With GGA-PBE, we obtain for AgMo3 (space group Pm-3m) a minimum optical phonon frequency ω_min at the Γ point (imaginary modes negative) of 147.3 cm-1.
With PBE+D3(BJ), we obtain for 1T-S2Ta (at 4 GPa) a minimum optical phonon frequency ω_min at the Γ point (imaginary modes negative) of 241.9 cm-1.